DFT results

PBEsol on r2SCAN+rVV10 geometries run on 180° domain wall on (010) in polar orthorhombic (Pca21) Hf0.889La0.056Ta0.056O2, continuous tetragonal order, polar layers lined up across the wall, single disorder realization, 216 sites (remark: not checked against measurements) finished: mean barrier for the wall to move one step, held flat (with oxygen staying in its cation tetrahedron) = 82 mJ/m²
r2SCAN+rVV10 run on 180° polarization domain wall on (10-10) in wurtzite-structure Al0.574Mg0.213Zr0.213N, IDB* (zigzag) domain wall, one random supercell of 216 sites, no configurational averaging (remark: not checked against measurements; the path didn't fully converge) finished: mean energy barrier for one-step propagation of a planar domain wall = 230 mJ/m²
LDA on r2SCAN+rVV10 geometries run on 180° domain wall on (010) in polar orthorhombic (Pca21) Hf0.964Y0.018Nb0.018O2, phase flip of the tetragonal pattern, polar layers coincident across the wall, Pbca-like local stacking, a single random decoration of 168 lattice sites (remark: not checked against measurements; its three steps pass no Y) finished: mean barrier for the wall to move one step, held flat (with oxygen crossing the cation plane) = 287 mJ/m²
PBEsol on r2SCAN+rVV10 geometries run on 180° polarization domain wall on (11-20) in wurtzite-structure Al0.667Yb0.333N, armchair-type inversion domain boundary, one disorder realization with 240 sites (remark: not checked against measurements; the path didn't fully converge) finished: mean energy barrier for one-step propagation of a planar domain wall = 150 mJ/m²
r2SCAN+rVV10 run on the 180° domain wall on (010) in polar orthorhombic (Pca21) Hf0.964La0.018Ta0.018O2, with the tetragonal pattern reversed and the polar layers in register, which is locally Pbca, one random arrangement of 168 sites (remark: not checked against measurements; its three steps pass no La) finished: mean barrier for the wall to move one step, held flat (with oxygen crossing the cation plane) = 289 mJ/m²
LDA on r2SCAN+rVV10 geometries run on 180° polarization domain wall on (10-10) in wurtzite-structure Al0.796B0.204N, IDB* (zigzag) domain wall, one random supercell of 216 sites, no configurational averaging (remark: not checked against measurements; the path didn't fully converge) finished: mean energy barrier for one-step propagation of a planar domain wall = 447 mJ/m²
PBEsol on r2SCAN+rVV10 geometries run on 180° domain wall on (010) in polar orthorhombic (Pca21) Hf0.929Y0.036Nb0.036O2, phase flip of the tetragonal pattern, polar layers coincident across the wall, Pbca-like local stacking, a single random decoration of 168 lattice sites (remark: not checked against measurements; its three steps pass no Nb) finished: mean barrier for the wall to move one step, held flat (with oxygen crossing the cation plane) = 283 mJ/m²
r2SCAN+rVV10 run on 180° domain wall on the (100) plane in tetragonal PbTi0.667Zr0.333O3, a random 180-site arrangement, no configurational averaging (remark: not checked against measurements; the walls aren't all flat; the path didn't fully converge) finished: mean energy barrier for one-step propagation of a planar domain wall = 50 mJ/m²
LDA on r2SCAN+rVV10 geometries run on 180° polarization domain wall on (10-10) in wurtzite-structure Zn0.833Ca0.167O, IDB* (zigzag) domain wall, one random supercell of 216 sites, no configurational averaging (remark: not checked against measurements; the path didn't fully converge) finished: mean energy barrier for one-step propagation of a planar domain wall = 219 mJ/m²
HSE06 on r2SCAN+rVV10 geometries run on 180° domain wall on (010) in polar orthorhombic (Pca21) Hf0.917La0.042Ta0.042O2, continuous tetragonal order, polar layers lined up across the wall, single disorder realization, 216 sites (remark: not checked against measurements) finished: mean barrier for the wall to move one step, held flat (with oxygen staying in its cation tetrahedron) = 92 mJ/m²